Computed values

LDA predicts that SnTiGe₂Te₂ (P4mm) has a lowest ω$_{opt}$(Γ) (< 0 if imaginary) of 34.02 cm^-1.

HSE06 gives ordered Cd$_{0.75}$Zn$_{0.25}$S (I$\bar{4}$2m) a calculated bandgap energy of 2.30 eV.

BEEF-vdW predicts that the Zr-Cd-Ga compound ZrCdGa$_2$ (P4/mmm) has a lowest ω$_{opt}$(Γ) (< 0 if imaginary) of 110.0 cm^-1.

HSE06 predicts that the Cd-Pd-Ga-Al compound Cd$_4$Pd$_2$GaAl (P$\bar{6}$m2) (fixed Mg$_4$Pd$_2$GaAl cell) has a calculated bandgap energy of 0.00 eV.

PBEsol gives the Mo-Ag-Zn compound MoAgZn$_2$ (P4/mmm) a calculated bandgap energy of 0.00 eV.

HSE06 predicts that ordered Ba$_{2.5}$Ca$_{1.5}$Cd (P1) has a calculated bandgap energy of 0.00 eV.

r²SCAN+D4 gives Cs2SrCdCl6 (Fm-3m) (+1.6% biaxial strain in the (110) plane) an E$_{strain}$ of 2.339 meV/atom and an average in-plane stress (tensile positive) of 0.710 GPa.

HISS gives Sn$_4$TiS$_4$Se$_6$ (P3m1) ((0001) in-plane biaxial strain of +2.25%) a calculated E$_g$^dir of 1.505 eV.

PET-MAD-S 1.6+D3(BJ) (machine-learned potential) gives cadmium magnesium calcium selenide (Cd$_2$MgCaSe$_4$) (P2/m) a compression modulus of 65 GPa.

PBEsol gives tantalum ruthenium antimonide (TaRu$_2$Sb) (P4/mmm) a Debye characteristic temperature from elastic data of 288.0 K.

PBEsol predicts that Cs2GeCl5I (I4mm) has an elastic tensor component C$_{13}$ of 7.84 GPa, an elastic tensor component C$_{33}$ of 13.49 GPa, an elastic tensor component C$_{44}$ of 7.37 GPa, an isotropic Poisson ratio (VRH) of 0.263, a polycrystalline longitudinal sound velocity of 2.259 km s⁻¹ and a speed of sound (shear waves, polycrystal) of 1.281 km s⁻¹.

r²SCAN gives ordered MgS$_{0.2}$Te$_{0.8}$ (R3m) (remark: without LO-TO splitting) a highest-frequency Γ mode without LO–TO splitting of 367 cm^-1.

r²SCAN+SOC gives strontium lanthanum tin oxide (SrLa$_2$SnO$_6$) (R$\bar{3}$) (under uniaxial strain of -1.5% in the [11$\bar{2}$0] direction) a volume per atom of 15.5 Å^3/atom.

rVV10 gives BiInSb$_2$Se$_6$ (Cm) a lowest ω$_{opt}$(Γ) (< 0 if imaginary) of 43.10 cm^-1.

BLYP gives Mg$_2$SiGe$_2$ (Cm) (remark: doubtful: it includes the strain energy of another functional's geometry) a formation enthalpy of 0.08 eV atom⁻¹.

PET-OMAD-S (machine-learned potential) gives beryllium mercury sulfide (BeHg$_3$S$_4$) (P$\bar{4}$3m) a speed of sound (shear waves, polycrystal) of 1.762 km s⁻¹ and a Debye characteristic temperature from elastic data of 210.9 K.